First-principles data

According to DFT (LDA), CuAl$_{2}$Ga$_{3}$O$_{8}$ (R3m, No. 160) (remark: doubtful: it includes the strain energy of another functional's geometry) has a mixing energy relative to CuGa$_{5}$O$_{8}$ and CuAl$_{5}$O$_{8}$ in the F-43m structure of 39.02 meV per atom.